{"compound": "Ba4Au3Ge20", "space_group": "Pm-3n", "method": "r²SCAN0", "remark": "perhaps far from converged in the k-mesh", "Debye temperature TD [K]": 242, "expt.": "Debye temperature 249 K (type-I clathrate, calorimetric, heat capacity)"}
{"compound": "FeO3Si", "space_group": "Pbca", "method": "PBE0", "remark": "in its own antiferromagnetic order", "net magnetic moment μ [μB per atom]": 0.00}